diffusion of the B interstitial or interstitialcy along the Σ5 (310)[001] symmetric tilt grain boundary in diamond-cubic Si, charge 0; r2SCAN (remark: not checked against measurements; a filled level lies in the conduction band, so the defect's own charge may not be the cell's); energy of segregation of the defect from the Si bulk (negative when exothermic): -1.05 eV